Calculations on K3MoSe4 in I-43m, no. 217 with v2-sregTM yield a total magnetic moment per atom of 0.12 μB/atom.
With r2SCAN, we obtain for Al5PSb4 in I-4 (at 1.5 GPa) a hole effective mass m_h* harmonically averaged over directions of 0.269 mₑ.